## Nb3Au in Pm-3n
HSE06 results
lowest ω_opt(Γ) (< 0 if imaginary): 71.50 cm^-1

## Pb3HgSTe3 in R3m
HSE06 results
theoretical band gap: 0.49 eV

## TaIr7 in Fm-3m
PBEsol results
remark: without LO-TO splitting
ω_max(Γ): 204 cm^-1

## MgGeS2 in P63mc
LDA results
remark: without LO-TO splitting
ω_max(Γ): 415 cm^-1

## AgZn2GaTe4 in I-42m
PBEsol results
remark: doubtful
average ε∞: 10.68
lattice thermal conductivity at room temperature, averaged over x, y and z: 5.789 W/m-K
lattice thermal conductivity perpendicular to the c axis at room temperature: 5.875 W/m-K
c-axis component of the lattice thermal conductivity tensor at room temperature: 5.616 W/m-K
average lattice thermal conductivity of the isotopically pure crystal at room temperature: 5.862 W/m-K
orientationally averaged refractive index in the long-wavelength limit: 3.267

## Cd2Hg4STe5 in P3m1, uniaxial strain ∥ [1-100]: +1%
PBEsol results
cell volume per atom: 32.9 Å³/atom

## Zr3RuZn2 in P4/mmm
HSE06 results
bulk modulus B0: 135 GPa

## TiNbZn2 in P4/mmm, +2% uniaxial strain along [100], other dimensions held
SCAN results
theoretical band gap: 0.00 eV

## BiInF6 in R-3
PBEsol results
remark: doubtful
cell volume per atom: 18.4 Å³/atom

## Au3CuAg2 in C2/m, uniaxial strain ∥ [010]: +1.5%
PET-MAD-S 1.6 (machine-learned potential) results
remark: without LO-TO splitting
ω_max(Γ): 176 cm^-1

## BaWF6 in Fm-3m, +2% uniaxial strain along [001], other dimensions held
SevenNet-l3i5 (machine-learned potential) results
E_strain: 3.048 meV atom⁻¹
σ (uniaxial, tension positive): 1.880 GPa

## TiMoS3Se in P3m1
r²SCAN+D3(BJ)+SOC results
density of electronic states g(E) within roughly 0.2 eV on either side of the Fermi level: 0.345 states/eV per atom

## ZrTaNb2N4 in P3m1
OFR2 results
E_form: -1.49 eV atom⁻¹

## YSc5WO12 in P1
r²SCAN+rVV10 results
remark: doubtful
me*: 4.29 m_0

## CdZn3S3Te in P3m1, at 0.5 GPa
HSE06 results
theoretical band gap: 1.14 eV

## ZrAuAl in P63/mmc, +3% uniaxial strain along [11-20]
PBEsol results
theoretical band gap: 0.00 eV